First-principles data

[LDA] BaCa4Zn (P4/mmm), (110) surface, 8.1 Å film: work function Φ = 2.79 eV
[HSE06] tetragonal FeNi3 (P4/nmm): calculated band gap Eg = 0.00 eV
[rVV10] InTaOBr4 (C2), sheet, 2 layers: calculated minimum vertical band gap = 1.385 eV
[PBEsol] tetragonal AgCuGaInSe4 (I-4), cadmium atom occupying a copper lattice site, 1 of 4 replaced: substitutional energy = 0.19 eV